First-principles data

Q: What does r²SCAN+rVV10 give for the etch step (*CH2)(*O)2SiF + HF(g) + H2O(g) → (*CH2)(*O)SiF2 + *OH + H2O(g) (HF breaking the Si-O back bond, with H2O as the proton's relay; CH2 in place of one of the site's O neighbours) on α-cristobalite SiO2(101) with 4.9 single silanols per nm² (1.63 nm² cell)?
A: The lower bound on the transition state's imaginary frequency is 229 cm-1.